NaAlSe2 (R3m)
functional: DFT-r2SCAN
conduction-band effective mass: 0.41 m_0

CsKAsH (P3m1)
functional: DFT-r2SCAN
conduction-band effective mass: 0.31 m_0

CsMgAgTe2 (I-4m2)
functional: DFT (LDA)
conduction-band effective mass: 0.16 m_0

Na2HOBr (P2_1/m)
functional: DFT-r2SCAN
conduction-band effective mass: 0.38 m_0

Ba3TaNbO8 (R3m)
functional: DFT-PBEsol
conduction-band effective mass: 0.43 m_0

rock-salt CsF (Fm-3m), +1.5% biaxial strain in the (001) plane
functional: DFT-PBEsol
conduction-band effective mass: 0.41 m_0

Al4GaN5 (R-3m)
functional: DFT-PBEsol
conduction-band effective mass: 0.42 m_0

Na2BiH (I4mm)
functional: mTASK
conduction-band effective mass: 0.49 m_0

RbCaSbI6 (P312)
functional: DFT-PBEsol
conduction-band effective mass: 0.97 m_0

CsGeP (P3m1)
functional: DFT-r2SCAN
remark: doubtful
conduction-band effective mass: 0.32 m_0

Zn6Te5S (Cm)
functional: TASK
conduction-band effective mass: 0.22 m_0

MgCdIn4O8 (F-43m)
functional: DFT-r2SCAN
conduction-band effective mass: 0.23 m_0